Simulation summary

hydroxylated wurtzite ZnO(0001), with 5.6 bridging OH per nm², surface Zn atom (bonded to 4 O; 1.3 Å below the adsorbate-free surface's top heavy atom; one of 2 alike) beside intact adsorbed Cl2, coverage 0.92 per nm² by HSE06 ΔSCF on r2SCAN+rVV10 geometries (remark: its lab check passed, but had no case like this; the slab has an unscreened polarization field; partly dissociated, with a bond stretched by over 18%; the slab's own field lowers the top's lines by roughly 0.2 eV against the substrate's; at best metastable, as a reacted form is lower; a bond of the surface opens) -> ΔBE(Zn 2p3/2) vs. the substrate peak 0.71 eV